DFT results

formula, symmetry, case, functional, direction-averaged hole mass from HSE06 [m_e]
orthorhombic zinc tin nitride, Pna21, carriers: holes, "HSE06 with spin-orbit coupling where it matters, averaged at 300 K, over all directions", 1.37
orthorhombic AgAlSeS, I212121, -, "HSE06 with spin-orbit coupling where it matters, averaged at 300 K, over all directions", 1.40
BaSn2P2, P42mc, carriers: holes, "HSE06 with spin-orbit coupling where it matters, averaged at 300 K", 0.62
monoclinic Sb4Te3Se3, Cm, -, "HSE06 with spin-orbit coupling where it matters, averaged at 300 K, over all directions", 0.15
chalcopyrite magnesium silicon phosphide, I-42d, -, "HSE06 with spin-orbit coupling where it matters, averaged at 300 K, over all directions", 0.48
Rb2P2S6, Immm, -, "HSE06 with spin-orbit coupling where it matters, averaged at 300 K, over all directions", 1.15
orthorhombic MgSn2O5 (magnesium tin oxide), Cmcm, -, "HSE06 with spin-orbit coupling where it matters, averaged at 300 K, over all directions", 1.63
tetragonal AgGaGeSe4, I-4, carriers: holes, "HSE06 with spin-orbit coupling where it matters, averaged at 300 K, over all directions", 1.016
chalcopyrite BeSnAs2, I-42d, -, "HSE06 with spin-orbit coupling where it matters, averaged at 300 K, over all directions", 0.33
tetragonal ZnBeTe2 (zinc beryllium telluride), P-4m2, -, "HSE06 with spin-orbit coupling where it matters, averaged at 300 K, over all directions", 0.41
orthorhombic ZnSiAsP, I212121, -, "HSE06 with spin-orbit coupling where it matters, averaged at 300 K, over all directions", 0.467
tetragonal Ag2ZnSiTe4, I-4, carriers: holes, "HSE06 with spin-orbit coupling where it matters, averaged at 300 K, over all directions", 0.43
cubic Ag6SnWS8 (silver tin tungsten sulfide), F-43m, -, "HSE06 with spin-orbit coupling where it matters, averaged at 300 K, over all directions", 1.70
monoclinic TlIn5S8 (thallium indium sulfide), Cm, -, "HSE06 with spin-orbit coupling where it matters, averaged at 300 K, over all directions", 1.38
thiogallate-type cadmium aluminum selenide, -, -, "HSE06 with spin-orbit coupling where it matters, averaged at 300 K, over all directions", 1.35